| Formula | System | Method | Remark | Bader charge on the attacked C atom [e] | Atoms-in-molecules charge of the double bond's other C [e] | Bader charge of the nitrogen from the molecule [e] | net atomic charge of the transferred H from Bader analysis [e] |
|---|---|---|---|---|---|---|---|
| a-C:H with a hydrogen content of 36 at.% (simulation cell C96H54) | reaction C=C + NH3 → C(NH2)-CH of one molecule with one C=C bond, at one 1.32 Å bond picked as typical, with the attacked C bonded to 3 C, and the double bond's other C to 3 C at angles of 116° and 126° to the bond, with the molecule beside it, before it reacts | r²SCAN+rVV10 | the glass is a bond-switching model | 0.10 | -0.22 | -1.20 | 0.42 |